Simulation summary

Within r2SCAN+rVV10, the ligand transfer F* + AlCl2(CH3) → Cl* + AlFCl(CH3), which hands Cl to a top Si atom (originally bonded to 3 O and 1 F) on α-cristobalite SiO₂(101) with 4.9 F atoms per nm² (1.63 nm² cell) is found to have a Cl-Si distance at the transition state (a bond that the reaction forms) of 2.46 Å, a Al-F distance at the transition state (a bond that the reaction forms) of 1.84 Å, a Al-Cl distance at the transition state (a bond that the reaction breaks) of 2.25 Å, a F-Si distance at the transition state (a bond that the reaction breaks) of 1.78 Å and a lower bound on the transition state's imaginary frequency of 59 cm-1.